Calculated properties

[HSE06] Ca2LaMg2Ge2O12As [I4_1/acd]: calculated band-gap energy = 4.96 eV
[r²SCAN] intermetallic PdAl [Pnma]: calculated band-gap energy = 0.00 eV